crystal & space group & case & functional & remark & electron affinity [eV] \\
\hline
GaIn3Te2Se2 & Pm & sheet, layer count 1 & DFT (LDA) & doubtful & 4.75 \\